DFT results

## the reaction CO* → C* + O* on Si-terminated CoSi2(111) precovered with 16.1 Si per nm², 1.12 nm² cell
harmonic transition-state theory on RPBE//rev-vdW-DF2 results
remark: the surface itself rearranges
log10 of the reverse rate constant in s⁻¹ at 300 °C, per site at unit coverages: 1.6

## elementary step WO2Cl2* + Al* → WO2Cl* + AlCl* on W(110)
harmonic transition-state theory on r²SCAN+rVV10//rev-vdW-DF2 results
remark: the same calculation in rev-vdW-DF2 missed its lab check on barriers; the barrier may be too low, as DFT didn't follow the whole path
log10 of the reverse rate constant in s⁻¹ at 300 °C, per site at unit coverages: 3.8

## decomposition of adsorbed AlH(N(CH3)3) into adsorbed Al(N(CH3)3) and an adsorbed H atom on Rh(111)
harmonic transition-state theory on r²SCAN+rVV10//rev-vdW-DF2 results
remark: the same calculation in rev-vdW-DF2 missed its lab check on barriers; the slab's lower magnetic state isn't used
log10 of the reverse rate constant in s⁻¹ at 300 °C, per site at unit coverages: 12.6

## reaction SiBr* + H* → HBr* + Si* on Si-terminated C54-TiSi2(111)
harmonic transition-state theory on RPBE//rev-vdW-DF2 results
remark: the surface itself rearranges; only an estimate, as no saddle converged
log10 of the reverse rate constant in s⁻¹ at 300 °C, per site at unit coverages: 7.9

## Br2(a) → 2 Br(a) step on an Al3Ti(110) slab with Al termination
harmonic transition-state theory on r²SCAN+rVV10//rev-vdW-DF2 results
remark: the same calculation in rev-vdW-DF2 missed its lab check on barriers; no saddle, as the path falls straight to the products; a reactant or product has no intact minimum
log10 of the reverse rate constant in s⁻¹ at 300 °C, per site at unit coverages: -8.7

## *SiHI2 → *SiI2 + *H on t-MoSi2(112) (tetragonal phase, Si-terminated)
harmonic transition-state theory on rev-vdW-DF2 results
remark: this method missed its lab check on barriers; a pose with a barely broken bond is lower
log10 of the reverse rate constant in s⁻¹ at 300 °C, per site at unit coverages: 5.1

## the reaction H2O* → OH* + H* on Al/Ni-terminated NiAl(110) precovered with 10.7 O per nm², 0.94 nm² cell
harmonic transition-state theory on r²SCAN+rVV10//rev-vdW-DF2 results
remark: the same calculation in rev-vdW-DF2 missed its lab check on clean surfaces' barriers; the surface itself rearranges; an adsorbed state may be short-lived; the barrier may be too high, as the path starts above the reactants' lowest state
log10 of the reverse rate constant in s⁻¹ at 300 °C, per site at unit coverages: 1.0

## elementary step CHOH* + * → COH* + H* on Ru(10-11)
harmonic transition-state theory on rev-vdW-DF2 results
remark: this method missed its lab check on barriers
log10 of the reverse rate constant in s⁻¹ at 300 °C, per site at unit coverages: 1.7

## dissociation of adsorbed HI into adsorbed H and I on N/Ti-terminated TiN(100)
harmonic transition-state theory on rev-vdW-DF2 results
remark: this method missed its lab check on barriers; the saddle is mainly another motion than the bond's breaking
log10 of the reverse rate constant in s⁻¹ at 300 °C, per site at unit coverages: 2.7
log10 γ at 300 °C, γ = reaction probability per gas-surface collision: 0.0

## reaction of adsorbed MoF6 with adsorbed AlH2 to form adsorbed MoF5 and AlH2F on Mo(110)
harmonic transition-state theory on optB88-vdW//rev-vdW-DF2 results
remark: the same calculation in rev-vdW-DF2 missed its lab check on barriers; a lower path, on which other bonds change too, may exist; only an estimate, as no saddle converged
log10 of the reverse rate constant in s⁻¹ at 300 °C, per site at unit coverages: -11.0

## the reaction CHNH* → HCN* + H* on Al-terminated θ-CuAl2(001)
harmonic transition-state theory on rev-vdW-DF2 results
remark: this method missed its lab check on barriers; the surface itself rearranges
log10 of the reverse rate constant in s⁻¹ at 300 °C, per site at unit coverages: 4.1

## Langmuir–Hinshelwood step Si2H6* + Cl* → SiH3SiH2* + HCl* on the Ni-terminated (100) face of δ-Ni2Si (lattice parameters b < a < c)
harmonic transition-state theory on optB88-vdW//rev-vdW-DF2 results
remark: the same calculation in rev-vdW-DF2 missed its lab check on barriers; a bond is so stretched that an adsorbate may be little more than its pieces
log10 of the reverse rate constant in s⁻¹ at 300 °C, per site at unit coverages: 9.6

## reaction of adsorbed CoCl2 with adsorbed Al to form adsorbed AlCl and adsorbed CoCl on Al/Co-terminated CoAl(110)
harmonic transition-state theory on r²SCAN+rVV10//rev-vdW-DF2 results
remark: the same calculation in rev-vdW-DF2 missed its lab check on barriers; the energy of spin polarization is rev-vdW-DF2's; the program warned about an electronic state; the saddle is only one stage's, and another may be higher; DFT didn't follow the whole path; the slab's lower magnetic state isn't used
log10 of the reverse rate constant in s⁻¹ at 300 °C, per site at unit coverages: 2.7

## AlH3F(ads) → AlH3(ads) + F(ads) on Al-terminated γ-TiAl(110)
harmonic transition-state theory on rev-vdW-DF2 results
remark: this method missed its lab check on barriers; the barrier may be far too high, as the path may not begin at the reactant's lowest pose
log10 of the reverse rate constant in s⁻¹ at 300 °C, per site at unit coverages: 9.7

## the reaction SiH2I* → SiH2* + I* on Si-terminated TaSi2(10-12)
harmonic transition-state theory on r²SCAN+rVV10//rev-vdW-DF2 results
remark: the same calculation in rev-vdW-DF2 missed its lab check on barriers; the surface itself rearranges
log10 of the reverse rate constant in s⁻¹ at 300 °C, per site at unit coverages: 3.9

## loss of one Cl atom from adsorbed Nb(CH3)3Cl to the surface, forming Nb(CH3)3* and Cl*, on Si-terminated NbSi2(10-12)
harmonic transition-state theory on rev-vdW-DF2 results
remark: this method missed its lab check on barriers; the surface itself rearranges; the barrier may be far too high, as the path may not begin at the reactant's lowest pose
log10 of the reverse rate constant in s⁻¹ at 300 °C, per site at unit coverages: 4.0